[r2SCAN + spin-orbit coupling] double perovskite Ba2LiO6Re, n-type conduction: Seebeck coefficient at 900 K (doping 1e+18 per cm³) = -743 μV/K, Seebeck coefficient at 900 K (doping 1e+19 per cm³) = -545 μV/K, Seebeck coefficient at 900 K (doping 1e+20 per cm³) = -347 μV/K, Seebeck coefficient at 900 K (doping 1e+21 per cm³) = -156 μV/K